Simulation summary

epitaxial Mo monolayer with the in-plane lattice constant of its W(110) substrate / r2SCAN+rVV10 (remark: the added element's arrangement is assumed) / work function: 4.7 eV